PBE run on Ag2SeS4 [C2, no. 5] finished: crystal density = 3.69 g/cm^3, decomposition energy (negative if stable) = 79 meV/atom, cohesive energy (E_coh) = 2.80 eV atom⁻¹
HSE06 run on BaNb2V2O11 [R-3m, no. 166] finished: calculated electronic band gap = 3.6 eV
r2SCAN+U run on LiZnGaF6 [P-31c] finished: cell volume per atom = 10 Å3/atom
r2SCAN run on CsYMgTe3 [Cmcm] finished: enthalpy of formation = -1.5 eV atom⁻¹
r2SCAN run on Sr2RhAs [Cmcm, no. 63] finished: cell volume per atom = 25 Å3/atom
r2SCAN+U run on FeAl3O6 [R32] finished: crystal density = 4.33 g/cm^3, decomposition energy (negative if stable) = 23 meV/atom
r2SCAN run on LiReO3 [R3c, no. 161] finished: crystal density = 8.02 g/cm^3, cohesive energy (E_coh) = 5.39 eV atom⁻¹, DOS at the Fermi level = 0.33 per eV per atom
r2SCAN run on Mn2TeI2 [Cc, no. 9] finished: largest atomic magnetic moment = 4.47 μ_B, J_s = 0.00 T, ferromagnetic stabilization energy relative to the lowest competing magnetic order = -63 meV per magnetic atom
r2SCAN+U+rVV10 run on KMnO2 [P21/m, no. 11] finished: cell volume per atom = 13 Å3/atom
HSE06 run on KLuHgF6 [P-6] finished: calculated minimum direct band gap = 5.47 eV
r2SCAN+rVV10 run on Cs2MgCo2Se4 [P42/nnm, no. 134] finished: cell volume per atom = 28 Å3/atom
r2SCAN+rVV10 run on CsRbTl2I6 [Fm-3m, no. 225] finished: cell volume per atom = 46 Å3/atom
r2SCAN run on InTaF6 [Fm-3m, no. 225] finished: crystal density = 3.31 g/cm^3, cohesive energy (E_coh) = 5.06 eV atom⁻¹
r2SCAN+U run on Na2CrO3 [Fddd, no. 70] finished: cell volume per atom = 10 Å3/atom
r2SCAN+rVV10 run on orthorhombic YAlO3 finished: crystal density = 5.39 g/cm^3, cohesive energy (E_coh) = 7.04 eV atom⁻¹ [expt.: density = 5.35 g/cm³ (orthorhombic perovskite)]
HSE06 run on Li2MnO2 [Immm, no. 71] finished: calculated electronic band gap = 2.5 eV